Computed values

- AlAuV (P63/mmc, no. 194): DFT-PBEsol (remark: not the ground state) magnetic moment per atom 0.46 μB per atom